Calculated properties

Within PBEsol, scrutinyite-type tin dioxide (remark: doubtful) is found to have a mean high-frequency relative permittivity of 4.835 and a directionally averaged long-wavelength refractive index of 2.199. In the lab, SnO2 (rutile, P42/mnm) shows an electronic permittivity of 3.9 and a refractive index of 2.006. Within PBE, HfSiC2 in P3m1 (+1.5% shear strain between [1-100] and [0001]) (remark: doubtful) is found to have a mean high-frequency relative permittivity of 11.31 and a directionally averaged long-wavelength refractive index of 3.363. orthorhombic AuK2As in Cmcm (+2% biaxial strain in (001), no Poisson relaxation) was studied in PBEsol (remark: doubtful), where its mean high-frequency relative permittivity equals 7.597 and its directionally averaged long-wavelength refractive index equals 2.756. wurtzite aluminum antimonide in P63mc (+2.4% biaxial strain in (0001), no Poisson relaxation) was studied in PBEsol (remark: doubtful), where its mean high-frequency relative permittivity equals 12.25 and its directionally averaged long-wavelength refractive index equals 3.500. Measurements on unstrained AlSb (F-43m) find a refractive index of 3.4 (approximate). Measurements on unstrained AlSb (cubic, F-43m) find an electronic permittivity of 10.24. Within PBEsol, tetragonal ordered GaP0.5As0.5 in P-4m2 (-0.5% (100) biaxial strain) (remark: doubtful) is found to have a mean high-frequency relative permittivity of 11.97 and a directionally averaged long-wavelength refractive index of 3.459. Within PBE+D3(BJ), InGa3Se2S2 in P3m1 (remark: doubtful) is found to have a mean high-frequency relative permittivity of 7.338. Within PBEsol, monoclinic Sc2InBN4 in Cm (-0.75% (010) biaxial strain) (remark: doubtful) is found to have a mean high-frequency relative permittivity of 8.126 and a directionally averaged long-wavelength refractive index of 2.850. Within PBE, cubic RbCdF3 in Pm-3m (+2.25% shear strain between [001] and [110]) is found to have a mean high-frequency relative permittivity of 2.428 and a directionally averaged long-wavelength refractive index of 1.558.